With r²SCAN, we obtain for NbGeO4 [Cmmm] ((1,1) superlattice) a volume of 11 Å³/atom.
With r²SCAN, we obtain for TaRhCoCd [I-4m2] a density of states within about 0.4 eV of the Fermi level of 0.433 states/eV per atom.
With HSE06, we obtain for RbAuC2 [P4_2/mmc] a hole mass (harmonic mean over directions) of 0.789 m_e.
With r2SCAN+SOC, we obtain for Nb2Al3Pt3 [Pmmn] (2 + 2 superlattice) (remark: doubtful: it includes the strain energy of another functional's geometry) a formation energy of -0.6 eV/atom.
With EV93, we obtain for MnAl2Ga [P6_3/mmc] a calculated band gap of 0.0 eV.
With GGA-PBEsol, we obtain for Pt2Co3Cu3 [R-3m] ((2,2) superlattice) a net magnetic moment of 0.7 μB/atom.
With HSE06, we obtain for PdCuTe2Se2 [P2/m] ((3,3) superlattice) a formation energy of -0.1 eV/atom.
With r²SCAN, we obtain for CoPt2 [I4/mmm] a density of 17.70 g/cm³, a mean distance to the nearest neighbour of 2.633 Å, a lattice constant a of 2.711 Å, a lattice constant c of 11.47 Å and a mean distance from Co to its 12 nearest neighbours of 2.659 Å.
With PET-OMat-S (machine-learned potential), we obtain for ZrScCu2Si2 [Pmn2_1] ((2,2) superlattice) a volume of 16 Å³/atom.
With EAM (force field), we obtain for TiCoNiAl2 [Pc] ((2,2) superlattice) (remark: doubtful: it relaxed to a cell whose proportions differ from the given one's by over 8%) a bulk modulus of 96 GPa.
With SevenNet-0 (machine-learned potential), we obtain for SrNiRuSiGe [P-4m2] ((2,2) superlattice) a formation energy of -0.6 eV/atom.
Calculations on Ta6AlGa [Amm2] ((1,1) superlattice) with r²SCAN yield a reflectance at 589 nm of 55.77 %, a refractive index at 589 nm of 3.578 and a refractive index at 193 nm of 1.690.
Calculations on Ga4AsPSb2 [C2/m] ((1,1) superlattice) with GGA-PBEsol yield a density of states within about 0.4 eV of the Fermi level of 0.434 states/eV per atom.
With SevenNet-l3i5 (machine-learned potential), we obtain for CrHfN2 [I4_1/amd] a formation energy of -1.1 eV/atom.
Calculations on chalcopyrite MgSiSb2 with HSE06 yield a calculated band gap of 1.5 eV.
Calculations on Cu2C2N2SeS [Pc] ((2,2) superlattice) with PET-OMAD-S (machine-learned potential) yield a formation energy of 0.2 eV/atom.